Calculated properties

PBEsol predicts that orthorhombic CN2VZr2 (space group Imm2) has an energy of formation of -1.34 eV/atom.
r2SCAN gives the (001) face of orthorhombic Ca3InMg (space group Cmcm) (10.9 Å thick) a mean distance to the nearest neighbour of 3.261 Å, a distance between the film's outermost nuclei of 8.598 Å and a shortest distance between two atoms of 3.219 Å.
LDA gives orthorhombic O3PdSr (space group Cmcm) an energy of formation of -1.97 eV/atom.
PBEsol+DMFT gives CoAuCuSn3 (space group P-3m1) a largest lasting moment of a d shell in the paramagnet of 0.180 μB, a largest instantaneous moment of a d shell of 1.371 μB and a mass enhancement of the quasiparticles of 1.231.